{"compound": "hydroxylated monoclinic HfO2(001) surface (7.6 bridging OH/nm²)", "system": "Hf atom (bonded to 4 N, and to 2 O of the surface) of intact adsorbed Hf(NMe2)4, coverage 0.95 per nm²", "method": "PBEsol ΔSCF on r2SCAN+rVV10 geometries", "remark": "its lab check passed, but had no case like this; at best metastable, as a reacted form is lower; less sure for a transition metal in a compound", "Hf 4f7/2 chemical shift referenced to the substrate's own Hf 4f7/2 line [eV]": -0.50}